First-principles data

| crystal | symmetry | case | functional | remark | mean Fermi velocity [×10⁵ m/s] |
|---|---|---|---|---|---|
| Ti₃SiC₂ | P6₃/mmc | crystal structure from r2SCAN | r2SCAN meta-GGA | - | 5.64 |
| LaNiZn | P6̄2m | crystal structure from r2SCAN | DFT (PBEsol) | - | 3.78 |
| YPdSi | Pmmn | r²SCAN geometry, a < c < b setting | HSE06 hybrid DFT | - | 6.05 |
| CaPdIn₄ | Cmcm | r²SCAN geometry, a < c < b setting | r²SCAN+SOC | - | 9.12 |
| YMoC₂ | Pnma | after r2SCAN structural relaxation, unit cell with b < a < c | r²SCAN+SOC | - | 4.31 |
| orthorhombic WTe₂ | - | structure optimized with r2SCAN, axes chosen so that c > b > a | DFT (PBEsol) | without dispersion, so weakly bound layers or chains may lie too far apart; its Fermi surface is small, so slight doping could change this greatly | 2.77 |
| TaRhGe | Pnma | after r2SCAN structural relaxation, unit cell with b < a < c | r2SCAN meta-GGA | - | 2.99 |
| rock-salt HfN | - | crystal structure from r2SCAN | LAK | - | 11.8 |
| ScGe | Cmcm | r²SCAN geometry, c < a < b setting | r2SCAN meta-GGA | - | 5.13 |
| RbAgF₃ | I4/mcm | crystal structure from r2SCAN | r²SCAN+SOC | - | 4.49 |
| BaAu₂Sn₂ | P4/nmm | crystal structure from r2SCAN | r²SCAN+SOC | - | 7.55 |
| ScAuGe | P6₃mc | crystal structure from r2SCAN | DFT (PBEsol) | - | 3.87 |
| Sr₃Ge₂N₂ | P2₁/m | after r2SCAN structural relaxation, unit cell with b < a < c | DFT (PBEsol) | - | 5.10 |
| B1 LuS | - | crystal structure from r2SCAN | DFT (PBEsol) | - | 9.99 |
| Y₃ReB₇ | Cmcm | r²SCAN geometry, a < c < b setting | r2SCAN meta-GGA | - | 2.43 |
| YAuSi | P6₃/mmc | crystal structure from r2SCAN | HSE06 hybrid DFT | - | 6.15 |
| KAu3Sn3 | Pmmn | r2SCAN structure, axes a < b < c | DFT (PBEsol) | - | 7.08 |
| ZrCd | P4/nmm | r2SCAN structure | LAK | - | 5.67 |
| alpha-MoSi₂ | - | crystal structure from r2SCAN | LAK | - | 6.40 |
| pyrite-type NiAs2 | Pa-3 | r2SCAN structure | r²SCAN+SOC | - | 3.98 |
| YNiIn₂ | Cmcm | r²SCAN geometry, a < c < b setting | r2SCAN meta-GGA | - | 5.46 |
| Li₂CdSn | Fm3̄m | crystal structure from r2SCAN | LAK | the lattice has imaginary phonons at 295 K in one or more functionals | 10.8 |
| NaBi | P4/mmm | crystal structure from r2SCAN | r2SCAN meta-GGA | without dispersion, so weakly bound layers or chains may lie too far apart; the lattice has imaginary phonons at 295 K in one or more functionals | 14.6 |
| HfCoP | Pnma | after r2SCAN structural relaxation, unit cell with b < a < c | r²SCAN+SOC | its Fermi surface is small, so slight doping could change this greatly | 2.53 |
| ScRh₆P₄ | P6̄ | crystal structure from r2SCAN | r²SCAN+SOC | - | 2.61 |
| RhZn₁₃ | C2/m | r²SCAN geometry, cell setting with c < b < a | r²SCAN+SOC | - | 10.2 |
| BaZnSi | P6₃/mmc | crystal structure from r2SCAN | DFT (PBEsol) | - | 4.55 |
| LiCaSi₂ | Pnma | after r2SCAN structural relaxation, unit cell with b < a < c | LAK | - | 4.60 |
| GeNb₃S₆ | P6₃/mcm | crystal structure from r2SCAN | HSE06 hybrid DFT | - | 4.59 |
| Li₅Tl₂ | R3̄m | crystal structure from r2SCAN | LAK | - | 9.19 |
| LiIrB | Fddd | structure optimized with r2SCAN, axes chosen so that c > b > a | r2SCAN meta-GGA | - | 5.24 |
| A15 Mo3Ge | Pm-3n | r2SCAN structure | HSE06 hybrid DFT | - | 7.47 |